Calculations on monoclinic TaSnF7 (space group P21) with r2SCAN+rVV10 yield a net magnetization of 0.00 μB/atom.
With r2SCAN+rVV10, we obtain for Ce2HfO6 (space group I4/mmm) a net magnetization of 0.00 μB/atom.
Calculations on orthorhombic MoVO5 (space group Ama2) with r2SCAN yield a net magnetization of 0.00 μB/atom.
Calculations on cubic VMnRb2F6 (space group Fm-3m) with r2SCAN+U yield a net magnetization of 0.20 μB/atom.
With r2SCAN+rVV10, we obtain for RbNiBi3 (space group P63/mmc) a net magnetization of 0.00 μB/atom.
Calculations on hexagonal Be3Ni3Mn4Si2 (space group P-6m2) with r2SCAN yield a net magnetization of 0.00 μB/atom.
With r2SCAN, we obtain for AgCl (space group R3m) a net magnetization of 0.00 μB/atom.
With r2SCAN0, we obtain for cubic ZrRb2F6 (space group Fm-3m) a net magnetization of 0.00 μB/atom.
Calculations on monoclinic MgBr2·2H2O (space group C2/m) with r2SCAN+D3 yield a net magnetization of 0.00 μB/atom.
Calculations on orthorhombic Pb2TlF5 (space group Cmcm) with r2SCAN yield a net magnetization of 0.00 μB/atom.
Calculations on trigonal RuMo5H5 (space group P3m1) with r2SCAN yield a net magnetization of 0.00 μB/atom.
As measured, Mn0.5Fe2.5O4 (alloy, spinel, Fd-3m) has a saturation moment per atom of 0.643 μB. With r2SCAN+U, we obtain for monoclinic Fe5MnO8 (space group C2/m) a net magnetization of 0.64 μB/atom.
Calculations on cubic Th4CN3 (space group Pm-3m) with r2SCAN yield a net magnetization of 0.00 μB/atom.
With r2SCAN+U, we obtain for orthorhombic TiScMnO4 (space group Imma) a net magnetization of 0.00 μB/atom.
With HSE06, we obtain for orthorhombic AuNa2As (space group Cmcm) a net magnetization of 0.00 μB/atom.
With r2SCAN, we obtain for tetragonal V2O5 (space group I41) a net magnetization of 0.00 μB/atom.
Calculations on LaPtAl (space group P21/c) with r2SCAN yield a net magnetization of 0.00 μB/atom.
With r2SCAN+rVV10, we obtain for triclinic AlMn2RbO6 (space group P1) (remark: the magnetic order is undecided) a net magnetization of 0.60 μB/atom.
Calculations on tetragonal SnPt2Th2 (space group P4/mbm) with r2SCAN yield a net magnetization of 0.00 μB/atom.
Calculations on monoclinic FeMnO2 (space group C2/m) with r2SCAN+U+rVV10 yield a net magnetization of 0.00 μB/atom.
With r2SCAN, we obtain for Ba5PtGa5 (space group P-6m2) a net magnetization of 0.06 μB/atom.
Calculations on Sr2PI (space group R-3m) with r2SCAN+rVV10 yield a net magnetization of 0.00 μB/atom.
With r2SCAN, we obtain for Ba2CrVO6 (space group Fm-3m) a net magnetization of 0.00 μB/atom.
With r2SCAN, we obtain for trigonal MgSbAsO6 (space group P312) a net magnetization of 0.00 μB/atom.